* K4ZnBiSb in R3m: HSE06 hybrid DFT (remark: doubtful: it includes the strain energy of another functional's geometry) mixing energy relative to K4ZnSb2 and K4ZnBi2 in the R-3m structure 0.846 meV/atom